First-principles data

An O atom (bonded to 4 Zn; 3.47 Å from the defect) at an O vacancy holding two H (charge 0; as two H on metals; the missing O was bonded to 2 In and 2 Zn; nearest metals Zn at 1.8 Å, In at 2.2 Å, In at 2.4 Å, Zn at 2.6 Å and Ga at 3.3 Å) in amorphous In-Ga-Zn oxide (In:Ga:Zn = 1:1:2) was studied in LAK on r²SCAN geometries (remark: such values missed their lab check; a learned potential made the glass), where its ¹⁷O quadrupole coupling constant (C_Q) equals -1.88 MHz.